Computed values

NiAs-type chromium monotelluride, [1-100], [0001] shear strain component = +5.4%
functional: PET-OMat-S (machine-learned potential)
energy relative to the unstrained cell: 5.591 meV/atom
shear stress: 1.431 GPa

hcp Co [P63/mmc], -4.5% biaxial strain in the (0001) plane
functional: MEAM (force field)
energy relative to the unstrained cell: 61.02 meV/atom
mean in-plane stress, positive in tension: -21.55 GPa

germanium monosulfide (GeS), 2D form, uniaxial strain εyy = -1.2%, y in-plane and ⊥ shortest lattice vector
functional: PET-OMAD-S (machine-learned potential)
energy relative to the unstrained cell: 0.112 meV/atom
uniaxial stress, positive in tension: -0.121 N/m

MgCuP [Pnma], +2% equibiaxial strain in (100)
functional: LDA
energy relative to the unstrained cell: 8.203 meV/atom
mean in-plane stress, positive in tension: 4.553 GPa

zincblende cadmium selenide [F-43m], uniaxial [110] strain of +1%, laterally clamped
functional: MACE-MPA-0 (machine-learned potential)
energy relative to the unstrained cell: 0.562 meV/atom
uniaxial stress, positive in tension: 0.585 GPa

Co3NiSi8 [Cmmm], -1.6% equibiaxial strain in (001)
functional: GFN1-xTB (tight binding)
energy relative to the unstrained cell: 4.852 meV/atom
mean in-plane stress, positive in tension: -3.840 GPa

LaYAl2O6 [R32], +0.8% equibiaxial strain in (0001)
functional: PBEsol
energy relative to the unstrained cell: 1.858 meV/atom
mean in-plane stress, positive in tension: 3.634 GPa

CuTe2Cl, 2D form, both in-plane lattice constants changed by +1.2%
functional: PBEsol
energy relative to the unstrained cell: 0.812 meV/atom
mean in-plane stress, positive in tension: 0.293 N/m

PdSeS [Pca21], biaxially strained by +1.6% in the (001) plane, cell otherwise fixed
functional: rev-vdW-DF2
remark: doubtful
energy relative to the unstrained cell: 5.912 meV/atom

Ru4Ge3Si [R3], +2% biaxial strain in the (0001) plane
functional: PBE
energy relative to the unstrained cell: 12.63 meV/atom
mean in-plane stress, positive in tension: 7.005 GPa

KLiTa2O6 [Pmm2], +0.8% [010] uniaxial strain
functional: PBE
energy relative to the unstrained cell: 0.739 meV/atom
uniaxial stress, positive in tension: 2.481 GPa

MnFePt6 [P4/mmm], +2% biaxial strain in the (001) plane
functional: PET-OMat-S (machine-learned potential)
energy relative to the unstrained cell: 7.806 meV/atom
mean in-plane stress, positive in tension: 4.121 GPa

monoclinic tungstic oxide [P21/c], -0.8% equibiaxial strain in (001)
functional: PET-OMat-S (machine-learned potential)
remark: doubtful
energy relative to the unstrained cell: 1.127 meV/atom
mean in-plane stress, positive in tension: -1.037 GPa

wurtzite zinc(II) sulfide [P63mc], biaxially strained by -3.6% in the (11-20) plane, cell otherwise fixed
functional: PBE
energy relative to the unstrained cell: 29.94 meV/atom
mean in-plane stress, positive in tension: -6.818 GPa

arsenopyrite iron sulfarsenide, +2% equibiaxial strain in (100)
functional: PET-MAD-S 1.6 (machine-learned potential)
energy relative to the unstrained cell: 12.91 meV/atom
mean in-plane stress, positive in tension: 6.940 GPa

boron nitride (BN) [Fmm2], uniaxial [010] strain of -3%, laterally clamped
functional: LDA
energy relative to the unstrained cell: 1.248 meV/atom
uniaxial stress, positive in tension: -1.135 GPa
hole mass (harmonic mean over directions): 0.889 m_e

CoNiIn [P3m1], +2% equibiaxial strain in (0001)
functional: SevenNet-l3i5 (machine-learned potential)
energy relative to the unstrained cell: 8.054 meV/atom
mean in-plane stress, positive in tension: 4.541 GPa

SiS2-type beryllium bromide, uniaxial [001] strain of -3.6%, laterally clamped
functional: PET-OMat-S+D3(BJ) (machine-learned potential)
energy relative to the unstrained cell: 5.215 meV/atom
uniaxial stress, positive in tension: -1.797 GPa

gallium antimonide (GaSb), +3% [111] uniaxial strain
functional: r2SCAN
energy relative to the unstrained cell: 7.875 meV/atom
uniaxial stress, positive in tension: 2.974 GPa

FeSi-type RhSn, -1% [110] uniaxial strain
functional: LDA
energy relative to the unstrained cell: 0.957 meV/atom
uniaxial stress, positive in tension: -1.806 GPa

InAlPAs [Pmm2], [100], [010] shear strain component = +1.8%
functional: CHGNet 0.3.0 (machine-learned potential)
energy relative to the unstrained cell: 0.081 meV/atom
shear stress: 0.058 GPa

BaPbTi2O6 [P4/mmm], +2% biaxial strain in the (110) plane, other dimensions held
functional: PBE
energy relative to the unstrained cell: 11.90 meV/atom
mean in-plane stress, positive in tension: 7.286 GPa

Ti4NiCu3Al4 [Pm], +0.75% equibiaxial strain in (001)
functional: PET-OMat-S (machine-learned potential)
energy relative to the unstrained cell: 1.252 meV/atom
mean in-plane stress, positive in tension: 1.793 GPa

InGaAlP3 [P3m1], -3% biaxial strain in the (0001) plane, other dimensions held
functional: GFN1-xTB (tight binding)
energy relative to the unstrained cell: 23.66 meV/atom
mean in-plane stress, positive in tension: -5.820 GPa